Crystal	Space group	Theory	Remark	Net moment [μB/atom]
rock-salt KCl	Fm-3m	r2SCAN	-	0.00
LiCaP	P-6m2	r2SCAN	-	0.00
molybdenum trifluoride	R-3c	r2SCAN+U	-	0.00
LiScSn2	P4/mmm	r2SCAN	-	0.00
TiNbB2	Amm2	r2SCAN	-	0.00
Sr2LaIrO6	R-3	r2SCAN	-	0.20
CoH6C4O6	P21/c	r2SCAN+U+rVV10	-	0.00
BaMg2S3	Immm	r2SCAN	-	0.00
molybdenum iron boride	P4/mbm	r2SCAN	-	0.00
SrAg8Ga4	I4/mmm	r2SCAN	-	0.00
Th4P3S	R-3m	r2SCAN	-	0.00
Ag3Ga	P-6m2	r2SCAN	-	0.00
Al5As2PSe3	Pmm2	r2SCAN	-	0.00
HfNi4P2	P42/mnm	r2SCAN	-	0.00
LiLaBi2	P4/nmm	r2SCAN	-	0.00
Th3TlC2	P63/mmc	r2SCAN	-	0.00
Sc3Ag4Al4	Immm	r2SCAN	-	0.00
Ti6Rh7Al16	Fm-3m	r2SCAN	the magnetic order is undecided	0.02
CsInH4	I41/amd	r2SCAN	-	0.00
KSnO2	P-1	r2SCAN	-	0.00
TeSe5	C2	r2SCAN+rVV10	-	0.00
Ag2GeTeS2	Cc	r2SCAN	-	0.00
BaAg6As2	P4/mmm	r2SCAN	-	0.00
ZrW3N4	Pm-3m	r2SCAN	-	0.00